crystal & space group & system & theory & remark & result \\
\hline
CaF2 & Fm-3m & O on F's site next to a vacancy of F, in its lowest form at each charge & r2SCAN & not checked against measurements & transition level above valence band (0/-1) 7.09 eV; pressure coefficient of the transition level's height above the valence band (0/-1) 30 meV/GPa; pressure coefficient of the transition level's depth below the conduction band (0/-1) 37 meV/GPa \\
the gas-phase protolysis AlCl2F + HCl → AlCl3 + HF & - & - & transition-state theory with Eckart tunneling on CCSD(T)//ωB97X-D3(BJ) & the same calculation in ωB97M-V missed its lab check on rates; overstated, as the saddle lies below the reactants & log10 of the rate constant in cm³ molecule⁻¹ s⁻¹ (100 °C, high-pressure limit) -13.6; log10 of the rate constant in cm³ molecule⁻¹ s⁻¹ (200 °C, high-pressure limit) -13.1; log10 of the rate constant in cm³ molecule⁻¹ s⁻¹ (300 °C, high-pressure limit) -12.9; log10 of the rate constant in cm³ molecule⁻¹ s⁻¹ (400 °C, high-pressure limit) -12.9 \\
AlCl₃* → AlCl₂* + Cl* on the Al-terminated RuAl(100) surface with 11.2 CO/nm² preadsorbed & - & cell cross-section 1.07 nm^2 & RPBE//rev-vdW-DF2 & the saddle has no imaginary mode on a rigid slab; the layer rearranges into a higher form than its reference, and a lower one may exist; it binds differently on the clean surface; the clean surface's value is doubtful & energy of the transition state less that on the clean surface, both relative to the gas 5.24 eV \\
α-Al2O3 & R-3c & C on O's site next to Ge on Al's site, charge +1, spin 1, about C1 symmetry, nucleus: O with 4 Al at 1.86 to 2.04 Å, 2.57 Å from the atom with the most spin & HSE06 & - & isotropic ¹⁷O hyperfine coupling a -17.6 MHz; axial ¹⁷O hyperfine coupling b (A∥ = a + 2b) -6.27 MHz; quadrupole coupling eQVzz/h of ¹⁷O 2.66 MHz; field-gradient asymmetry η 0.25; net spin on the atom (in its Voronoi cell) 0.074 electrons; net s spin on the atom (in its PAW sphere) 0.005 electrons \\
cubic GaP & - & Sb-on-Ga substitution (Sb_Ga), lowest-energy configuration for each charge state & HSE06 & not checked against measurements & change in formation energy at a hydrostatic volume change of -1.5% (charge +2, Fermi level at the valence band top) 111 meV; change in formation energy at a hydrostatic volume change of +1.5% (charge +2, Fermi level at the valence band top) -107 meV; change in formation energy at -2% biaxial strain in the (001) plane (charge +2, Fermi level at the valence band top) 328 meV; change in formation energy at +2% biaxial strain in the (001) plane (charge +2, Fermi level at the valence band top) 108 meV; change in formation energy at -1% strain under uniaxial stress along [110] (charge +2, Fermi level at the valence band top) 161 meV; change in formation energy at +1% strain under uniaxial stress along [110] (charge +2, Fermi level at the valence band top) 27 meV \\
α-quartz SiO₂ & No. 154 & S-on-O substitution complexed with a Zr-on-Si substitution (S_O–Zr_Si), charge +3, spin 1/2, about C1 symmetry, nucleus: Zr with 6 O at 1.88 to 2.63 Å, part of the defect, 3.82 Å from the atom with the most spin & DD-PBE0 on HSE06 geometries & the isotropic part is numerically unsure by about 3 MHz; the isotropic part lacks core polarization & isotropic ⁹¹Zr hyperfine coupling a 0.74 MHz \\
InP(001)-(2×2), H-covered & - & reaction Zn(CH3)2(g) + H* → ZnCH3* + CH4(g) (exchange with a surface group; the molecule's C atom bonds to the surface group's H atom, and the rest of the molecule stays on the surface) at a surface P atom, one hydrogen bonded to each dimer, in-plane cell area 1.39 nm² & transition-state theory on RPBE//r2SCAN+rVV10 & not checked against measurements & log10 of the rate of crossing the barrier in s⁻¹ (from the gas at 1 Torr, per free site, 400 °C) -8.0; log10 of the rate of crossing the barrier in s⁻¹ (from the gas at 1 Torr, per free site, 550 °C) -6.1; log10 of the rate of crossing the barrier in s⁻¹ (from the gas at 1 Torr, per free site, 700 °C) -4.8 \\
the reaction Si3H8* → SiH3SiH2SiH2* + H* on Si-terminated Mo3Si(110) precovered with 7.4 Br per nm² & - & 1.35 nm² cell & rev-vdW-DF2 & this method missed its lab check on clean surfaces' barriers; it may split as it lands; the layer rearranges into a higher form than its reference, and a lower one may exist; only an estimate, as no saddle converged & activation barrier from the adsorbed reactant 1.05 eV \\
wurtzite AlN & P63mc & B on Al's site next to B on Al's site, charge +1, C1 symmetry, atom: the defect's B with the shorter distance to its nearest N, with 3 N as neighbours & r2SCAN & - & on-site force constant (stiffest axis, with all other atoms held) 27.3 eV/Å²; on-site force constant (middle axis, with all other atoms held) 26.9 eV/Å²; on-site force constant (softest axis, with all other atoms held) 17.7 eV/Å² \\
formation of AlI₂* and I* from AlI₃* on the Al/Co-terminated CoAl(110) slab with CO preadsorbed at a surface density of 6.6 nm⁻² & - & cell cross-section 0.91 nm^2 & r2SCAN+rVV10//rev-vdW-DF2 & the same calculation in rev-vdW-DF2 missed its lab check on clean surfaces' barriers; the saddle has no imaginary mode on a rigid slab; the layer rearranges into a higher form than its reference, and a lower one may exist; the slab's lower magnetic state isn't used; it binds differently on the clean surface & energy of the transition state less that on the clean surface, both relative to the gas 2.51 eV \\
RuTi intermetallic & No. 221 & vacancy-mediated migration of Na, substitutional on the Ru site, paired with a Ru vacancy, chemical potentials limited by the elemental phases or spontaneous vacancy formation, competing compounds neglected & r2SCAN & this method missed its lab check; an upper bound; diffusion in real samples may be far faster & activation energy of diffusion with equilibrium vacancies (Ru-rich) 6.93 eV; activation energy of diffusion with equilibrium vacancies (Ti-rich) 5.24 eV \\
NH₂/NH-terminated β-Si₃N₄(0001) (6.0 NH₂ nm⁻², 6.0 NH nm⁻²) & - & band of the symmetric N-H stretch of hydrogen-bonded NH2 bonded to Ru and Si (one mode per cell) at the reacting site after the step Ru(chd)(CO)3 → Ru(chd)(CO)2* + CO (chd = 1,3-cyclohexadiene), supercell cross-section 1.5 nm² & r2SCAN+rVV10 & such values missed their lab check in r2SCAN+rVV10; the product may have lower forms; rough for a hydrogen-bonded group & anharmonic wavenumber (Morse estimate) 3226 cm-1 \\